First-principles data

crystal & space group & theory & result \\
\hline
CsVO2(NO3)2 & P212121 & r2SCAN & number of 2p electrons per oxygen atom in filled states 4.5; DOS-weighted average of E − E_VBM over occupied O 2p states -2.77 eV \\
BaCo2SbF8 & P-1 & r2SCAN+U & volume magnetization μ_0M 0.31 T; Fermi-level spin polarization -100 % \\
MnIn2SnCl6 (manganese indium tin chloride) & R-3 & r2SCAN+U+rVV10 & abs(C_Q) for Cl 15.1 MHz; highest ν_NQR(Cl) 7.56 MHz \\
Pd4Te3Br4 & P-1 & HSE06 & calculated smallest direct gap 1.49 eV; calculated E_g^SOC 1.33 eV; calculated minimum direct band gap with spin-orbit coupling 1.48 eV \\